{"compound": "Cd4OS3", "space_group": "Pmn21", "method": "HSE", "theoretical smallest direct band-gap energy Eg,dir [eV]": 1.77, "theoretical band gap with SOC [eV]": 1.77}
{"compound": "Ba3Pd2Bi7", "space_group": "Cmmm", "method": "r2SCAN+rVV10", "remark": "metallic, and in good metals electrons carry most of the heat", "bulk modulus divided by modulus of rigidity": 3.32, "longitudinal acoustic velocity [km/s]": 2.76, "shear-wave speed cs [km/s]": 1.28, "mean sound velocity vm [km/s]": 1.44, "characteristic Debye temperature Θ [K]": 136, "κ_min [W m⁻¹ K⁻¹]": 0.30}
{"compound": "monoclinic La₄O₇Pd", "space_group": "C2/m", "method": "GW (G0W0 from r2SCAN)", "theoretical band gap Eg [eV]": 2.11}
{"compound": "monoclinic La₂O₆PtSr", "space_group": "P2₁/c", "method": "r²SCAN", "shear modulus G [GPa]": 44.6, "tensile modulus [GPa]": 121, "Poisson's ratio σ": 0.36, "mass per unit volume [g/cc]": 7.45, "K [GPa]": 138, "universal anisotropic index": 1.1}
{"compound": "Ni6In2N", "space_group": "P4/mmm", "method": "r²SCAN", "elastic modulus c11 [GPa]": 279, "elastic modulus c12 [GPa]": 141, "elastic modulus c13 [GPa]": 138, "elastic modulus c33 [GPa]": 223, "elastic modulus c44 [GPa]": 62.9, "elastic modulus c66 [GPa]": 75.0}
{"compound": "SrHgAl", "space_group": "Imm2", "method": "r²SCAN", "orbital-resolved DOS at EF for Sr 4d (eV⁻¹ per Sr atom)": 0.55, "orbital-resolved DOS at EF for Hg 5d (eV⁻¹ per Hg atom)": 0.015, "orbital-resolved DOS at EF for Al 3p (eV⁻¹ per Al atom)": 0.32}
{"compound": "triclinic Au₃GeMg", "space_group": "P1̄", "method": "r²SCAN", "cell volume per atom [Å³ per atom]": 17.8}
{"compound": "triclinic Br₈Li₂NpSr", "space_group": "P1̄", "method": "r2SCAN+U", "total magnetic moment per atom [μ_B/atom]": 0.25}